Computed values

Compound & Space group & System & Method & Remark & Result & expt. \\
\hline
threefold-coordinated oxygen vacancy adjacent to Ti and Sc in HfO$_2$ at Δμ(O) = −2.6 eV & - & - & our DFT code (r2SCAN, Freysoldt) & Fermi level 2 eV below the conduction edge & formation energy 2.05 eV & - \\
Na2ZrF6 & P-62m & - & PBEsol & - & heat of formation -3.35 eV/atom & - \\
(11-2)-oriented monoclinic Au$_9$Mg surface & P2/m, no. 10 & - & r2SCAN & - & work function Φ 4.91 eV & - \\
trigonal C$_5$Hf$_6$Hg$_4$ & P-3m1, no. 164 & - & r2SCAN & - & heat of formation -0.76 eV/atom & - \\
(0001)-oriented hexagonal Mo$_5$S$_{13}$Ti$_2$ surface & P6$_3$/m, no. 176 & - & RPBE & - & DFT (RPBE) adsorption energy for H* -0.25 eV; DFT (RPBE) adsorption energy for S* -1.24 eV; ΔE_H* − ΔE_S* (RPBE) 1.00 eV & - \\
rhombohedral Tb$_3$Al$_6$C$_6$H$_2$ & R-3m, no. 166 & - & r2SCAN & - & heat of formation -0.48 eV/atom & - \\
GaSe, doped with 10^17.68 cm⁻³ Cd, grown at 900 °C with anion share 0.77 & - & - & VASP (PBEsol with hybrid band edges) & - & log₁₀ of the hole density in cm⁻³ 15.95; chemical potential excess over saturation -0.277 eV & - \\
(10-1)-oriented monoclinic B$_2$Ir$_3$La surface & C2/m, no. 12 & - & r2SCAN & - & work function Φ 3.80 eV & - \\
Li2BaPbS4 & I-42m & - & r2SCAN+rVV10 & - & magnetic moment 0.00 μB/atom & - \\
monoclinic Zn$_2$P$_2$S$_6$ (zinc hexathiohypodiphosphate) & C2/m, no. 12 & - & r2SCAN+rVV10 & - & ρ 3.23 g/cm³; energy relative to competing phases -3 meV atom⁻¹; atomization energy per atom 3.42 eV/atom & density 3.207 g/cm³ (monoclinic, calculated from lattice parameters, X-ray) \\
HO–Si(O)(O)–O–Si–OH surface dimer at +1% strain & - & - & Quantum ESPRESSO (PBE, equivalent core) & - & Si 2p XPS shift of the right-hand atom 1.95 eV & - \\
Cl|Si2Ge2|CN at +1% strain with 6×10¹² electrons per cm² & - & - & VASP (PBE, rigid bands) & - & Stark shift of E$_g$ -131 meV & - \\
NaHSeO4 & P21/c & - & r2SCAN & - & magnetic moment 0.00 μB/atom & - \\
TlTiSbO6 & P312 & (0001) surface & G0W0 from r2SCAN, with the vacuum from r2SCAN & - & IP (G0W0) 8.52 eV; depth of the G0W0 quasiparticle conduction band edge below the vacuum level 5.47 eV & - \\
tetragonal Ba$_2$O$_4$Os & I4/mmm, no. 139 & - & r2SCAN+rVV10 & - & highest magnetic moment on any atom 0.72 Bohr magnetons; saturation magnetic polarisation J$_s$ 0.00 T; absolute spin polarisation at the Fermi level 0.0 %; FM stabilisation energy against the most favourable competing order -21.9 meV per magnetic atom & - \\
orthorhombic Ba$_2$GaO$_5$Sc & Imma, no. 74 & - & PBEsol & - & heat of formation -2.85 eV/atom & - \\